When N2 Nb5 (C2/c) is calculated with r2SCAN, the ΔE$_f$ is -0.87 eV/atom. When Ba1 La1 Ni1 O6 Ru1 (R3) is calculated with r2SCAN, the net magnetization is 0.00 μB/atom.